Calculated properties

thermally driven atomic layer deposition of RhSi on RhSi(011) (MnP prototype, b < a < c, Si termination) with the RhF6 half-cycle followed by the SiH4 half-cycle, doses: 10 Pa for 2 s then 100 Pa for 10 s, with 5 s purges; a mean-field microkinetic model on optB88-vdW//rev-vdW-DF2 (worse than guessing on published processes) (remark: this model missed its lab check; some by-products' volatility is assumed; saturation is unsure, as dense layers rebuild the surface; self-limited growth; the amount may depend on the film's assumed reach); net Rh growth per cycle (400 °C): 11 atoms/nm²; net Si growth per cycle (400 °C): 15 atoms/nm²
thermal ALD of Rh on Rh(111) from Rh(acac)(CO)2, then NH3, doses: 10 Pa for 2 s then 100 Pa for 10 s, with 5 s purges, acac: acetylacetonate; a mean-field microkinetic model on optB88-vdW//rev-vdW-DF2 (worse than guessing on published processes) (remark: this model missed its lab check; the model has no sink for the precursor's carbon, so any that stays limits growth; saturation is unsure, as dense layers rebuild the surface; unlimited, CVD-like growth from an endless supply of gas, with solid C favoured); net Rh growth per cycle (200 °C): 0.33 atoms/nm²; net Rh growth per cycle (300 °C): 22 atoms/nm²; net Rh growth per cycle (400 °C): 520 atoms/nm²